Calculations on PtAuF$_6$ (C2/c, no. 15) with hybrid DFT (HSE06) yield a magnitude of the largest Au magnetic moment within atomic spheres of 0.62 μB.
Calculations on LaAu2Ga2 (I4/mmm) with DFT (r2SCAN) yield a maximum ρλ over the transport axes of 25.0 ×10⁻¹⁶ Ω m².
Calculations on YRuSi$_2$ (Pnma, no. 62) with DFT (r2SCAN) yield a CIE L* of 74, a CIELAB a* (+ red, − green) of 1, a b* of 6 and a C*$_{ab}$ of 6.
With hybrid DFT (HSE06), we obtain for Ca3Bi4 (Cmcm) a calculated band gap with SOC of 0.00 eV.
With r2SCAN+rVV10, we obtain for Rb$_2$MgSnTe$_4$ (I-42m, no. 121) a m$_e$* in the ab plane of 0.41 m_e and a c-axis electron effective mass of 0.52 m_e.
With DFT (r2SCAN), we obtain for HfZr3Cu4 (Cm) a principal component of the electric field gradient at the hafnium site of -12.9 ×10²¹ V/m², an EFG asymmetry parameter η at the Hf site of 0.20, a Hf quadrupolar coupling constant C$_Q$ (absolute value) of 1051 MHz and a highest ν$_{NQR}$(Hf) of 224 MHz.
Calculations on La3Ag2Au (Cmmm) with DFT (r2SCAN) yield a volume per atom of 27.4 A^3/atom.
With DFT (r2SCAN), we obtain for Rh$_4$Ir$_2$Pt$_3$ (C2/m, no. 12) an absorptive part of the interband relative permittivity at 0.5 eV of 201, an absorptive part of the interband relative permittivity at 0.75 eV of 94, an absorptive part of the interband relative permittivity at 1 eV of 64, an absorptive part of the interband relative permittivity at 1.25 eV of 49, an absorptive part of the interband relative permittivity at 1.5 eV of 41 and an absorptive part of the interband relative permittivity at 2 eV of 30.
Calculations on MnRh$_2$TeO$_8$ (P2/m, no. 10) with r2SCAN+U yield an abs(m$_{spin}$) on Mn (SOC) of 3.34 μB, an abs(m$_{spin}$) on Rh (SOC) of 0.18 μB and a net μ$_{spin}$ (SOC) of 3.01 μB per formula unit.
Calculations on Y$_2$AuAs (Cmcm, no. 63) with DFT (r2SCAN) (remark: metallic, and in good metals electrons carry most of the heat) yield a B/G of 2.79, a longitudinal acoustic velocity of 4.03 km s⁻¹, a S-wave velocity V$_S$ of 1.98 km s⁻¹, a mean acoustic wave velocity of 2.23 km s⁻¹, a Debye characteristic temperature of 228 K and a glass limit of κ$_{lat}$ of 0.53 W/m-K.
Calculations on NiGa$_2$TeO$_6$ (C2/c, no. 15) with r2SCAN+U yield a m* of holes at 14° from the normal to (100) of 2.0 m_e, an effective hole mass parallel to b of 5.5 m_e and a hole band mass in a direction inclined at 14° to [001] of 8.4 m_e.
With r2SCAN+rVV10, we obtain for Sr$_4$PbSe$_5$ (I4/m, no. 87) an average QTAIM charge of Sr of 1.50 e, an average QTAIM charge of Pb of 0.95 e and an average QTAIM charge of Se of -1.39 e.
Calculations on La4Sb2AsTe (P2/m) with r2SCAN+rVV10 yield an elastic constant C$_{44}$ of 52.3 GPa, an elastic constant C$_{55}$ of 52.3 GPa, an elastic constant C$_{66}$ of 37.6 GPa, an elastic constant C$_{15}$ of -21.6 GPa, an elastic constant C$_{25}$ of 21.2 GPa and an elastic constant C$_{35}$ of 0.2 GPa.
Calculations on Li$_2$MnBr$_6$ (P-31m, no. 162) with r2SCAN+U+rVV10 yield a N$_v$ at 300 K of 1.3e+20 per cm³, a VB1–VB2 splitting in the spin channel of the VBM of 0.00 eV and an absolute energy difference between the majority- and minority-spin VBMs of 0.10 eV.
Calculations on La$_3$YNi$_2$ (C2/m, no. 12) with DFT (r2SCAN) yield an elastic constant C$_{46}$ of -5.0 GPa.
Calculations on ordered Ba$_{0.5}$Sr$_{0.5}$Cu (P6$_3$mc, no. 186) with r2SCAN+rVV10 yield an absorptive part of the interband relative permittivity at 3 eV of 4.9 and an absorptive part of the interband relative permittivity at 5 eV of 2.4.
With DFT (r2SCAN), we obtain for thorium(IV) selenite (P2$_1$/c, no. 14) an electron DOS mass m$_{de}$ of 6.9 m_e, an effective density of states in the conduction band at 300 K of 4.6e+20 per cm³, a gap to the next-higher conduction band of 0.00 eV, a hole eff. mass of 3.5 m_e, a hole density-of-states effective mass of 4.0 m_e and a N$_v$ at 300 K of 2e+20 per cm³.
With DFT (r2SCAN), we obtain for Mg$_2$Ag$_2$Zn$_3$ (C2/m, no. 12) an Ag 4d contribution to N(E$_F$) in states per eV per Ag atom of 0.029 and a Zn 3d contribution to N(E$_F$) in states per eV per Zn atom of 0.005.
Calculations on MnNbRhSe4 (Cm) with DFT (r2SCAN) yield a principal component of the electric field gradient at the niobium site of 4.81 ×10²¹ V/m², an EFG asymmetry parameter η at the Nb site of 0.64, a Nb quadrupolar coupling constant C$_Q$ (absolute value) of 37.2 MHz and a highest ν$_{NQR}$(Nb) of 6.00 MHz.
With hybrid DFT (HSE06), we obtain for NaBaFeCmO$_6$ (F-43m, no. 216) a calculated smallest valence-to-conduction band separation at the same k-point of 0.62 eV.
With DFT (r2SCAN), we obtain for Sr2TmSbO6 (P21/c) an elastic constant C$_{46}$ of 4.4 GPa.
Calculations on ordered Au$_3$Ga$_{0.5}$Al$_{1.5}$ (P2$_1$/m, no. 11) with DFT (r2SCAN) yield a principal component of the electric field gradient at the gallium site of -2.49 ×10²¹ V/m², an EFG asymmetry parameter η at the Ga site of 0.74, a Ga quadrupolar coupling constant C$_Q$ (absolute value) of 10.3 MHz and a highest ν$_{NQR}$(Ga) of 5.61 MHz.
Calculations on ScMg2Ni (I4/mmm) with DFT (r2SCAN) yield a Sc 3d contribution to N(E$_F$) in states per eV per Sc atom of 0.94 and a Ni 3d contribution to N(E$_F$) in states per eV per Ni atom of 0.57.
Calculations on SrCaMg2Bi4 (I4mm) with r2SCAN+rVV10 (remark: metallic, and in good metals electrons carry most of the heat) yield a B/G of 1.46, a longitudinal acoustic velocity of 3.20 km s⁻¹, a S-wave velocity V$_S$ of 1.91 km s⁻¹, a mean acoustic wave velocity of 2.12 km s⁻¹, a Debye characteristic temperature of 202 K and a glass limit of κ$_{lat}$ of 0.40 W/m-K.